Simulation summary

Compound  System  Theory  Remark  log10 of the backward rate constant in site⁻¹ s⁻¹ at 300 °C and unit coverages
the reaction H2O2* → 2 OH* on Mo(110) precovered with 2.3 acac per nm²  1.75 nm² cell, acac: acetylacetonate  harmonic transition-state theory on RPBE//rev-vdW-DF2  the layer rearranges into a lower form than its reference; the layer has a lower arrangement that the search missed; no saddle, as the path falls straight to the products; may be too fast, as any rise to the separated fragments isn't counted; a reactant or product has no intact minimum  -26.3
the reaction Ru(cymene)(chd)* → Ru(cyclo[C(C(CH3)2)CHCHC(CH3)CHCH])(chd)* + H* on Ru(10-11)  chd: 1,3-cyclohexadiene, cymene: p-cymene  harmonic transition-state theory on RPBE//rev-vdW-DF2  an adsorbate's ring lies on the surface, and has nearly left its metal  -11.2